First-principles data

RPBE predicts that the (010) surface of Sc2CoSn6 in Cmmm has a DFT (RPBE) adsorption energy for C* of 2.39 eV.